Simulation summary

Within vdW-DF-C09, ordered Hf$_{0.25}$Ti$_{0.75}$S$_{0.5}$SeTe$_{0.5}$ [#8] (remark: doubtful: it includes the strain energy of another functional's geometry) is found to have an E$_{mix}$ (ref. Hf$_2$SSe$_2$Te and Ti$_2$SSe$_2$Te, both Pm) of 14.08 meV atom⁻¹.